1. ZrNi2Al5 (I4/mmm): r²SCAN electrical resistivity at 300 K 14.0 μΩ-cm
2. Hf₂NF₂ (P-3m1): r2SCAN+rVV10 hyperbolic bandwidth 1.70 eV, C* (CIE L*C*h) 6, lightness L* 78, a* (redness/greenness) -5, colour coordinate b* 2, lowest plasma energy ħω_p over all polarisations 0.60 eV